Q: What does HSE06 ΔSCF on r²SCAN+rVV10 geometries give for a surface Al atom (bonded to 3 O, and to N of the adsorbate; 0.4 Å above the adsorbate-free surface's top heavy atom) beside intact adsorbed trisilylamine on clean α-Al2O3(0001) surface (0.73 nm⁻² coverage) (remark: its lab check passed, but had no case like this; at best metastable, as a reacted form is lower)?
A: The Al 2p3/2 binding energy shift relative to the substrate peak is 0.03 eV.